First-principles data

Within r²SCAN ΔSCF on r²SCAN+rVV10 geometries, a surface Mg atom (bonded to 5 O; 2.2 Å below the adsorbate-free surface's top heavy atom) beside reacted SiMe3Cl (split into C3H9Si (on O) and Cl (on Mg)) on clean MgO(100) slab (surface coverage 0.71 nm⁻²) (remark: its lab check passed, but had no case like this; other products may be lower) is found to have a core-level Mg 2p3/2 binding-energy shift (relative to the substrate's own line) of 0.51 eV, an initial-state part of the Mg 2p3/2 shift (relative to the substrate's own line) of 0.53 eV and a final-state (screening) part of the Mg 2p3/2 shift (relative to the substrate's own line) of -0.02 eV.
gaseous Si(SiCl3) (name: (trichlorosilyl)silicon) was studied in ωB97M-V//ωB97X-D3(BJ) (remark: not checked against measurements), where its vertical ionization energy equals 7.63 eV, its adiabatic ionization energy (the cation is rearranged) equals 7.24 eV, its vertical electron affinity equals 1.27 eV, its adiabatic electron affinity equals 2.34 eV and its anion vertical detachment energy equals 2.72 eV.
Within r2SCAN meta-GGA, a Zn atom (bonded to 4 O and 1 H; to 4 O without the defect; 1.87 Å from the defect) at interstitial H (charge -1; as H on metal; nearest metals Zn at 1.7 Å, Zn at 1.9 Å, In at 2.2 Å, Ga at 2.7 Å and Ga at 3.1 Å) in melt-quenched amorphous InGaZnO4 (quench rate 3 K/ps) (remark: such values missed their lab check; a learned potential made the glass; usually not the lowest form at this charge; includes a lasting rearrangement of the glass) is found to have a quadrupole coupling C_Q of ⁶⁷Zn of -12.2 MHz and a field-gradient asymmetry η of 0.56.
Within ωB97M-V//ωB97X-D3(BJ), the gas-phase dissociation TiCl3(StBu)⁺ → TiCl2(StBu)⁺ + Cl (remark: not checked against measurements; the ion is at best metastable) is found to have a dissociation energy at 0 K of 2.45 eV.
Within B2GP-PLYP-D3(BJ)//ωB97X-D3(BJ), gaseous BCl(NH2)2 (name: diaminochloroborane) is found to have a vertical ionization energy of 9.79 eV.
Within a collision-limit estimate on PBE0-D3(BJ), the gas-phase reaction CoCl2(NH2Me) → CoCl2 + MeNH2 (remark: not checked against measurements) is found to have a log10 of an upper bound on the high-pressure rate constant in s⁻¹ (200 °C) of 3.6, a log10 of an upper bound on the high-pressure rate constant in s⁻¹ (300 °C) of 5.9 and a log10 of an upper bound on the high-pressure rate constant in s⁻¹ (400 °C) of 7.5.
atomic O adsorbed on Ru(0001) precovered with 2.0 tmm per nm² (1.02 nm² cell, tmm: trimethylenemethane) was studied in rev-vdW-DF2, where its shortest bond from adsorbate O to surface Ru equals 2.00 Å.
Within PBEsol ΔSCF on r²SCAN+rVV10 geometries, an N atom (bonded to 2 H and C, and to Al of the surface) of intact adsorbed aniline on amorphous Al2O3 surface at a coverage of 7.2 F atoms per nm² (surface coverage 0.90 nm⁻²) (remark: not checked against measurements; one small patch, and a learned potential made the glass; the surface is metastable, as it has a lower form; a bond of the surface opens) is found to have a core-level N 1s binding-energy shift (relative to N bonded to 2 H and C in gaseous aniline) of 1.90 eV.